Calculated properties

crystal	symmetry	method	remark	highest optical phonon frequency at Γ [cm⁻¹]
rhombohedral ScBi₂AlO₆ (scandium bismuth aluminum oxide)	R3	MACE-MPA-0 (machine-learned potential)	without LO-TO splitting	631